Computed values

dissociation of adsorbed Si$_2$H$_6$ into 2 adsorbed SiH$_3$ on Rh(211) at a Cl precoverage of 5.6 nm⁻², cell cross-section 1.07 nm^2 / harmonic transition-state theory on rev-vdW-DF2 (remark: this method missed its lab check on clean surfaces' barriers; the path may rise further; any barrier to entering the layer is left out; only an estimate, as no saddle converged) / log10 of the unblocked reaction probability per gas-surface encounter at 300 °C (no blocking by the layer) -1.2
Ir(hfac)(CO)$_2$* → Ir(hfac)(CO)* + CO* on Ir(111) with 11.2 Al atoms nm⁻² preadsorbed, 1.61 nm² cell, hfac: hexafluoroacetylacetonate / harmonic transition-state theory on rev-vdW-DF2 (remark: this method missed its lab check on clean surfaces' barriers; the surface itself rearranges; the search may have missed a lower arrangement of the layer; may be too fast, as any rise to the separated fragments isn't counted) / base-10 logarithm of the reactive sticking coefficient at 300 °C 0.0
decomposition of surface-bound HCOOH to surface-bound CHOH and O on Mo(110) with 1.7 coadsorbed C$_6$H$_6$ per nm², cell cross-section 1.75 nm^2 / harmonic transition-state theory on r2SCAN+rVV10//rev-vdW-DF2 (remark: the same calculation in rev-vdW-DF2 missed its lab check on clean surfaces' barriers; the barrier may be too high, as the path starts above the reactants' lowest state; any barrier to entering the layer is left out) / log10 of the unblocked reaction probability per gas-surface encounter at 300 °C (no blocking by the layer) 0.0
reaction Ru(cymene)(tmm)* → Ru(cyclo[C(CH(CH3)2)CHCHC(CH2)CHCH])(tmm)* + H* on Ru(0001) precovered with 3.8 NH per nm², 1.59 nm² cell, cymene: p-cymene, tmm: trimethylenemethane / harmonic transition-state theory on r2SCAN+rVV10//rev-vdW-DF2 (remark: the same calculation in rev-vdW-DF2 missed its lab check on clean surfaces' barriers; any barrier to entering the layer is left out; may be too fast, as any rise to the separated fragments isn't counted) / log10 of the unblocked reaction probability per gas-surface encounter at 300 °C (no blocking by the layer) 0.0